Q: What does r2SCAN give for RbTlF4 (space group Pbcm, #57)?
A: The net magnetization is 0.0 μB per atom.